| crystal | space group | method | ΔE$_{coh}$ (AFQMC − DFT) [eV/atom] |
|---|---|---|---|
| orthorhombic Al$_5$As$_3$S$_3$ | Pmm2 | AFQMC on cohesion (against r2SCAN) | 0.07 |
| tetragonal Tl$_2$HgSiSe$_4$ | I$\bar{4}$2m | AFQMC on cohesion (against r2SCAN) | 0.12 |
| tetragonal MgAs$_2$ | I4$_1$22 | AFQMC on cohesion (against r2SCAN+rVV10) | -0.14 |
| tetragonal MgBeSi$_2$P$_4$ | I$\bar{4}$ | AFQMC on cohesion (against r2SCAN) | 0.05 |
| TlBiSe2 | R-3m | AFQMC on cohesion (against r2SCAN+rVV10) | -0.03 |
| GeSe | Cmcm | AFQMC on cohesion (against r2SCAN+rVV10) | -0.14 |
| clinopyroxene MgGeO3 | C2/c | AFQMC on cohesion (against r2SCAN) | 0.01 |
| Rb2Ba2O3 | C2/m | AFQMC on cohesion (against r2SCAN) | -0.07 |
| trigonal Ca$_2$GeO$_4$ | P$\bar{3}$m1 | AFQMC on cohesion (against r2SCAN) | -0.07 |
| trigonal InGeS$_3$ | P$\bar{3}$1m | AFQMC on cohesion (against r2SCAN) | 0.10 |
| Ba3Al2O5F2 | I4/mmm | AFQMC on cohesion (against r2SCAN) | -0.07 |
| cubic BaF2 | Fm-3m | AFQMC on cohesion (against r2SCAN) | -0.09 |
| trigonal Sr$_2$GeO$_4$ | P$\bar{3}$m1 | AFQMC on cohesion (against r2SCAN) | -0.03 |
| thortveitite-type In$_2$Si$_2$O$_7$ | - | AFQMC on cohesion (against r2SCAN) | 0.03 |
| YP5 | P21/m | AFQMC on cohesion (against r2SCAN) | 0.15 |
| CuAlGeTe4 | I-4 | AFQMC on cohesion (against r2SCAN+rVV10) | -0.15 |
| cubic Ba$_2$CaTeO$_6$ | Fm$\bar{3}$m | AFQMC on cohesion (against r2SCAN) | -0.05 |
| rhombohedral CaCN$_2$ | R$\bar{3}$m | AFQMC on cohesion (against r2SCAN) | -0.13 |
| rhombohedral Ca$_2$InSbO$_6$ | R3 | AFQMC on cohesion (against r2SCAN) | -0.07 |
| rhombohedral Ag$_2$GeTeO$_6$ | R3 | AFQMC on cohesion (against r2SCAN) | -0.02 |
| tetragonal Ag$_2$MgGeS$_4$ | P$\bar{4}$2m | AFQMC on cohesion (against r2SCAN) | 0.06 |
| tetragonal K$_2$CdZnF$_6$ | P4/mmm | AFQMC on cohesion (against r2SCAN) | -0.04 |
| AgGa3As2Se2 | P-4m2 | AFQMC on cohesion (against r2SCAN) | 0.08 |
| cubic Si(CN$_2$)$_2$ | Pn$\bar{3}$m | AFQMC on cohesion (against r2SCAN) | -0.09 |
| MgGa2Te4 | I-4 | AFQMC on cohesion (against r2SCAN+rVV10) | -0.12 |
| zinc-blende ZnSe | F-43m | AFQMC on cohesion (against r2SCAN+rVV10) | -0.14 |
| tetragonal NaCaYCdF$_8$ | I$\bar{4}$m2 | AFQMC on cohesion (against r2SCAN) | -0.03 |
| tetragonal Ra$_3$In$_2$O$_5$F$_2$ | I4/mmm | AFQMC on cohesion (against r2SCAN) | -0.01 |
| tetragonal ZnCl$_2$ | I$\bar{4}$2d | AFQMC on cohesion (against r2SCAN) | 0.04 |
| tetragonal KAgSe | P4/nmm | AFQMC on cohesion (against r2SCAN+rVV10) | -0.18 |
| β-Si$_3$N$_4$ | P6$_3$/m | AFQMC on cohesion (against r2SCAN) | 0.07 |
| LiAlGeSe4 | I-4 | AFQMC on cohesion (against r2SCAN+rVV10) | -0.04 |